RPBE run on Pd at the Σ17 (530)[001] symmetric tilt boundary in bcc Mo, area per solute atom of 0.87 nm² (remark: only its sign in r2SCAN was checked against measurements) finished: Δ(2γ_int) per solute atom in the Rice-Wang model, solute at its most stable site on either fracture surface (negative = embrittling) = -0.88 eV